Simulation summary

When a neutral tantalum-on-tin antisite defect (Ta_Sn) (site 2 of 2) in Ta2Sn3Se10 (space group P-3m1) (calculated in a cell of 45 atoms) is calculated with HSE06+D3(BJ), the density of states within about 0.4 eV of the Fermi energy is 0.262 states/eV per atom.
We ran HSE on As substituting for Te (site 1 of 2) in Mg3Zn3Se4Te2 (space group P3m1) (1 in 6) and found that its theoretical electronic gap between occupied and empty levels is 0.000 eV.
When a neutral Al vacancy in Ca2PtAl3 (space group P63/mmc) (36-atom cell, from the pure elements) is calculated with r2SCAN+SOC (remark: doubtful: it includes the strain energy of another functional's geometry), the energy of formation is 1.75 eV.
When a thin (010)-oriented layer of PtPd4Bi (≈8-Å-thick layer, indices in the ordered crystal's lattice basis) is calculated with HSE, the density of states within about 0.2 eV of the Fermi energy is 0.440 states/eV per atom.